When a (010)-oriented monoclinic CaMg3Zn surface (space group P21/m) (film thickness 8.5 Å) is calculated with PBEsol (remark: doubtful), the N(E) within ~0.2 eV of EF is 0.497 states/eV per atom.

We ran MS-PBEl on a (010)-oriented orthorhombic Fe5Zn surface (space group Cmmm) (film thickness 11.8 Å) and found that its N(E) within ~0.2 eV of EF is 0.786 states/eV per atom, its near-EF spin polarization is -33.92 % and its largest local magnetic moment (spin contribution) is 2.854 μ_B.

When the (11-20) surface of MgLaNi2As2 (space group P-3m1) (8.2 Å film) is calculated with LDA, the N(E) within ~0.2 eV of EF is 0.649 states/eV per atom.

When a (110)-oriented tetragonal La2AsTe surface (space group P4/mmm) (film thickness 15.6 Å) is calculated with HSE06 (remark: doubtful), the N(E) within ~0.2 eV of EF is 0.344 states/eV per atom.

When a (0001)-oriented hcp calcium surface (space group P63/mmc) (film thickness 19.2 Å) is calculated with r2SCAN+D4, the N(E) within ~0.2 eV of EF is 1.302 states/eV per atom.

When cubic Cs2KNiF6 (space group Fm-3m) is calculated with PBEsol, the N(E) within ~0.2 eV of EF is 0.534 states/eV per atom, the near-EF spin polarization is 100 % and the largest local magnetic moment (spin contribution) is 0.790 μ_B.

When a (10-10)-oriented rhombohedral Ti3W3Al2 surface (space group R32) (film thickness 4.1 Å) is calculated with PBEsol, the N(E) within ~0.2 eV of EF is 1.060 states/eV per atom.

We ran optB88-vdW on a (110)-oriented tetragonal NbRu5Si4 surface (space group P4/mmm) (film thickness 4.1 Å) and found that its N(E) within ~0.2 eV of EF is 0.808 states/eV per atom.